rhombohedral Cs₂AgI (R3m) | TASK | conduction-band effective mass 0.86 m₀
monoclinic Na₃Ag₂F₄Br (Cm) | r²SCAN+D3(BJ) | conduction-band effective mass 0.47 m₀
monoclinic CaThI₄Br₂ (C2) | HSE06+D3(BJ) | conduction-band effective mass 0.78 m₀
triclinic CaMnBrCl₅ (P1) | r²SCAN+rVV10 | conduction-band effective mass 1.40 m₀
tetragonal In₃P₂As (I4̄m2) | r²SCAN | conduction-band effective mass 0.05 m₀
tetragonal BeMgCd₂Se₄ (P4̄2m) | PBEsol | conduction-band effective mass 0.14 m₀
Zn4SeS3Br4 (P1) | r²SCAN | conduction-band effective mass 0.50 m₀
rhombohedral Ge₃Si₄C₇ (R3m) | r²SCAN | conduction-band effective mass 0.43 m₀
hexagonal MgPdO₃ (P6₃22) | HSE06 (remark: doubtful) | conduction-band effective mass 1.33 m₀
orthorhombic FrCuO₂ (Cmcm) | r²SCAN (remark: doubtful) | conduction-band effective mass 1.59 m₀
monoclinic Mg₃CdO₄ (C2/m) | r²SCAN | conduction-band effective mass 0.32 m₀
tetragonal Y₂ZnGeN₄ (I4̄) | LDA (remark: doubtful) | conduction-band effective mass 0.45 m₀
tetragonal Cd₄ZnSe₅ (I4̄m2) | PBEsol | conduction-band effective mass 0.06 m₀
Li2HgSiTe4 (I-42m) | PBEsol (remark: doubtful) | conduction-band effective mass 0.12 m₀
tetragonal SnGe₂SiTe₈ (P4̄) | HSE06 (remark: doubtful: it relaxed to a cell whose proportions differ from the given one's by over 8%) | conduction-band effective mass 0.57 m₀
triclinic In₂AuAlSb₂P₂ (P1) | optB86b-vdW | conduction-band effective mass 0.09 m₀
Sr2Ca4TeSe2S3 (C2) | mTASK (remark: doubtful) | conduction-band effective mass 0.42 m₀
Au2ZnSiS2Te2 (C2) | vdW-DF-C09 | conduction-band effective mass 0.26 m₀
monoclinic Pb₂Cd₂SSe₃ (Pm) | r²SCAN (remark: doubtful) | conduction-band effective mass 0.21 m₀
rhombohedral CsN₃ (cesium azide) (R3̄m) | TPSS | conduction-band effective mass 0.85 m₀
orthorhombic ZnGa₂O₄ (zinc gallate) (Imma) | HISS | conduction-band effective mass 0.30 m₀
Al3BP2As2 (Pmm2) | PBEsol | conduction-band effective mass 0.35 m₀
rhombohedral ScZnAlO₄ (R3m) | r²SCAN | conduction-band effective mass 0.43 m₀
monoclinic W₄S₂TeSe₅ (Cm) | r²SCAN+rVV10 | conduction-band effective mass 0.46 m₀
monoclinic AlIn₃S₄Se₂ (Cm) | TASK | conduction-band effective mass 0.41 m₀
trigonal Al₂B₆N₅P₃ (P3m1) | HSE06 (remark: doubtful) | conduction-band effective mass 0.72 m₀
CaInAlTe4 (P4/nbm) | r²SCAN+D4 | conduction-band effective mass 0.22 m₀
monoclinic KMgCuSe₂ (P2/c) | HLE16 | conduction-band effective mass 0.42 m₀
rhombohedral Ga₂AlBAs₄ (R3m) | r²SCAN | conduction-band effective mass 0.11 m₀
Ag2Tl2S3Se (C2) | AK13 (remark: doubtful: the gap is so narrow that the bands may be inverted) | conduction-band effective mass 0.07 m₀
trigonal LuSc₃In₂N₆ (P3m1) | r²SCAN | conduction-band effective mass 0.39 m₀
rhombohedral CaZn₄S₄Se (R3m) | r²SCAN+D4 | conduction-band effective mass 0.20 m₀